{"compound": "triclinic SnCuLiMgSTe3", "space_group": "P1", "method": "evGW@r²SCAN", "theoretical min. direct gap [eV]": 1.559, "median optical excitation energy [eV]": 5.215}
{"compound": "orthorhombic HgCu2SiO4", "space_group": "Pmn21", "system": "uniaxial [010] strain of -0.75%", "method": "PBEsol", "ΔE vs. the undeformed cell [meV/atom]": 0.235, "σ (uniaxial, tension positive) [GPa]": -0.498}
{"compound": "tetragonal HgPb4Te5", "space_group": "I4/mmm", "method": "PET-MAD-S 1.6 (machine-learned potential)", "K0 [GPa]": 38}
{"compound": "monoclinic ordered AgBS0.5Se1.5", "space_group": "C2", "system": "ordered C2 structure with 33% unlike-atom pairs", "method": "PET-OMat-S (machine-learned potential)", "isotropic shear modulus μ (Hill approximation) [GPa]": 14.82, "VRH-averaged elastic modulus E [GPa]": 41.75, "maximum zone-centre vibrational frequency of the computational cell [cm⁻¹]": 628.3, "energy relative to the C2 ordering with 50% unlike pairs [meV/atom]": 4.638, "VRH Poisson's ratio": 0.408, "polycrystalline longitudinal sound velocity [km s⁻¹]": 4.117}
{"compound": "orthorhombic Al3B3N4As2", "space_group": "Amm2", "method": "vdW-DF-cx", "density of electronic states g(E) within roughly 0.4 eV on either side of the Fermi level [states/eV per atom]": 0.145}
{"compound": "tetragonal Al4Cu5", "space_group": "I4/mmm", "system": "uniaxial [100] strain of -3%, laterally clamped", "method": "PBEsol", "density of electronic states g(E) within roughly 0.2 eV on either side of the Fermi level [states/eV per atom]": 0.310, "ΔE vs. the undeformed cell [meV/atom]": 6.671, "σ (uniaxial, tension positive) [GPa]": -6.087}
{"compound": "monoclinic C14H24Ge2", "space_group": "C2/m", "method": "LDA", "remark": "doubtful: it includes the strain energy of another functional's geometry", "ΔHf [eV/atom]": -0.03}
{"compound": "VWCN", "space_group": "P3m1", "system": "on the lattice of NbWCN", "method": "revTPSS", "density of electronic states g(E) within roughly 0.2 eV on either side of the Fermi level [states/eV per atom]": 0.652}
{"compound": "hexagonal TaMo2TiS8", "space_group": "P-6m2", "method": "TPSS", "theoretical band gap [eV]": 0.00}
{"compound": "tetragonal ULi4O5", "space_group": "I4/m", "system": "biaxially strained by +2.25% in the (001) plane, cell otherwise fixed", "method": "PBEsol", "ΔE vs. the undeformed cell [meV/atom]": 5.267, "average in-plane stress (tensile positive) [GPa]": 3.511}
{"compound": "orthorhombic Cu2Fe3Ir3", "space_group": "Cmmm", "system": "biaxially strained by -2.4% in the (001) plane", "method": "HSE06", "remark": "doubtful", "volume per atom [Å³/atom]": 12.9}
{"compound": "tetragonal Al5NiCu4", "space_group": "P4/mmm", "method": "HSE06", "theoretical band gap [eV]": 0.00}